the reaction MoCp2Cl2* + B* → MoCp2Cl* + BCl* on Mo(110) precovered with 24.0 B per nm², 1.75 nm² cell | harmonic transition-state theory on rev-vdW-DF2 (remark: this method missed its lab check on clean surfaces' barriers; the search may have missed a lower arrangement of the layer; the path may rise further; only an estimate, as no saddle converged; may be too fast, as any rise to the separated fragments isn't counted) | lg(k_f/s⁻¹) at 200 °C, site-normalised, unit coverages: 0.8 | lg(k_f/s⁻¹) at 300 °C, site-normalised, unit coverages: 2.9 | lg(k_f/s⁻¹) at 400 °C, site-normalised, unit coverages: 4.4
the reaction CHCHCHCHCH* + O* → CHCHCCHCH* + OH* on Rh(100) | harmonic transition-state theory on rev-vdW-DF2 (remark: this method missed its lab check on barriers) | lg(k_f/s⁻¹) at 200 °C, site-normalised, unit coverages: 0.6 | lg(k_f/s⁻¹) at 300 °C, site-normalised, unit coverages: 2.8 | lg(k_f/s⁻¹) at 400 °C, site-normalised, unit coverages: 4.4 | log10 of the reverse rate coefficient in s⁻¹ per surface site at 300 °C, for unit coverages of the reacting species: -0.7